First-principles data

V_N + H near the Si₃N₄/Si(001) interface, a-Si₃N₄ side of interface 1, d = 0.3 Å / HSE (remark: one site in one model; the passivant doesn't stay bonded at the defect) / net spin moment (charge state +2) 0.00 μB / length of the H atom's shortest bond, to N (charge state +2) 1.026 Å / intrinsic atomic orbital (IAO) charge of the H atom (charge state +2) 0.29 e
germanium vacancy close to the Ge(001)/GeO₂ interface, 7.9 Å into the Ge from interface 1, at a site bonded to 4 Ge / HSE (remark: one site in one model) / net spin moment (charge state -2) 0.00 μB / shortest distance across the vacancy, Ge-Ge (charge state -2) 3.14 Å
Ru on B's site in free-standing monolayer h-BN / HSE (remark: such sites, shapes and spins missed their lab check) / net spin moment (charge +1) 2 μB / distance from the Ru atom to its nearest neighbour, N (charge +1) 1.85 Å / Bader charge of the Ru atom (charge +1) 1.31 e / net spin moment (charge 0) 1 μB / distance from the Ru atom to its nearest neighbour, N (charge 0) 1.89 Å / Bader charge of the Ru atom (charge 0) 1.10 e
Au on Si's site near the interface of pseudomorphic Si0.75Ge0.25 on Si(001), distance from interface 1 into Si₀.₇₅Ge₀.₂₅ = 2.1 Å, 4 bonds to Si / HSE (remark: one site in one model) / net spin moment (charge state -2) 1 μB / length of the Au atom's shortest bond, to Si (charge state -2) 2.371 Å / intrinsic atomic orbital (IAO) charge of the Au atom (charge state -2) 0.64 e / largest Hirshfeld spin of one atom, on Au (charge state -2) 0.20 μB
Ga on Si's site near the interface of amorphous SiO2 on amorphous InGaZnO4, 1.8 Å into the amorphous SiO2 from interface 2, at a site bonded to 4 O / HSE (remark: one site in one model) / net spin moment (charge state -1) 0.00 μB / length of the Ga atom's shortest bond, to O (charge state -1) 1.765 Å / intrinsic atomic orbital (IAO) charge of the Ga atom (charge state -1) 1.20 e
O vacancy in the interfacial region between an amorphous Al₂O₃ film and the SnO(001) substrate, distance from interface 2 into SnO = 2.8 Å, 4 bonds to Sn / HSE06+D3(BJ) (remark: one site in one model) / net spin moment (charge state +1) 1 μB / shortest distance across the vacancy, Sn-Sn (charge state +1) 3.41 Å / largest Hirshfeld spin of one atom, on Sn (charge state +1) 0.26 μB
O monovacancy close to the am-SiO₂/beta-Ga₂O₃(010) heterointerface, z = 0.4 Å into a-SiO₂ (z = 0 at interface 1), bonding neighbors: 2 Ga, 1 Si / HSE (remark: one site in one model) / net spin moment (charge state 0) 0.00 μB / shortest distance across the vacancy, Si-Ga (charge state 0) 2.42 Å
O vacancy with 2 N in place of 2 O beside it near the interface of amorphous Al2O3 on β-Ga2O3(-201), 1.1 Å into β-Ga₂O₃ from interface 1 / HSE (remark: one site in one model) / net spin moment (charge state -1) 1 μB / largest Hirshfeld spin of one atom, on N (charge state -1) 0.65 μB